Simulation summary

zinc-blende gallium arsenide, arsenic vacancy next to gallium-site tin, charge +1, spin 1/2, about Cs symmetry, nucleus: As with 4 Ga at 2.44 to 2.50 Å, 2.5 Å from the atom with the most spin; DFT-HSE06 (remark: this charge is never the stable one); quadrupole coupling eQVzz/h of ⁷⁵As 18.1 MHz; field-gradient asymmetry η 0.59; net spin on the atom (in its Voronoi cell) 0.051 electrons; net s spin on the atom (in its PAW sphere) 0.005 electrons; net p spin on the atom (in its PAW sphere) 0.019 electrons; net d spin on the atom (in its PAW sphere) 0.002 electrons